According to r2SCAN+rVV10, the interface between Pt (111) and LiTaO₃ (112̄0) has a spacing of 1.96 Å.
According to r2SCAN+rVV10, the interface between NiAl (110) and polar orthorhombic hafnia-type ZrO₂ (110) has a spacing of 1.96 Å.
According to r2SCAN+rVV10, Sb(0001) on La2SiO5(−101) (X1 oxyorthosilicate structure) has a spacing of 2.49 Å.
At the r2SCAN+rVV10 level, the interface between CoAl (110) and LaAlO₃ (101̄0) shows a spacing of 1.81 Å.